Calculations on the band of the bend of OH bonded to B (mixed with the Si-O stretch of O bonded to B and Si; B-O stretch of O bonded to B and Si; the higher in wavenumber of 2 such; one mode per cell) at the reacting site before the step B-O-H* + HfCl4 → B-O-HfCl3* + HCl (earlier: BCl3 binds at O-H and loses Cl as HCl, then H2O replaces the grafted group's Cl with OH, releasing HCl (twice)) on hydroxylated (101) face of α-cristobalite SiO2 with 4.9 OH nm⁻² present as single silanols (cell area 1.6 nm²) with PBEsol (remark: not checked against measurements; rough, from few k-points) yield an integrated IR absorption intensity per cell, summed over both in-plane polarisations of 150 km/mol.